SrGaB2S5O (space group P1) | r²SCAN | average DOS within approximately ±0.4 eV of the Fermi level 0.186 states/eV per atom | highest Γ-point phonon frequency of the simulation cell 1263 cm^-1